Computed values

formula, case, functional, remark, result
a-InGaZnO4 model prepared by cooling at 3 K/ps, "Ga atom (bonded to 5 O; 3.86 Å from the defect) at interstitial H (charge +1; as a hydroxyl; nearest metals Ga at 2.5 Å, Ga at 2.5 Å, In at 2.7 Å, In at 2.7 Å and In at 3.0 Å)", HSE06 on r2SCAN geometries, such values missed their lab check; a learned potential made the glass, ⁷¹Ga quadrupolar coupling constant C_Q -20.7 MHz
amorphous Ga2O3, "Ga atom (bonded to 5 O; 4.00 Å from the defect) at interstitial H (charge -1; as H on metal; nearest metals Ga at 1.6 Å, Ga at 2.5 Å, Ga at 2.6 Å, Ga at 2.8 Å and Ga at 3.7 Å)", r2SCAN, such values missed their lab check; a learned potential made the glass; usually not the lowest form at this charge; includes a lasting rearrangement of the glass, ⁷¹Ga quadrupolar coupling constant C_Q 18.3 MHz; quadrupolar asymmetry parameter ηQ 0.77